Calculated properties

## NbSnS4 in P2/m, #10
r2SCAN+D3(BJ)-ATM results
density of states within about 0.4 eV of the Fermi level: 0.344 states/eV per atom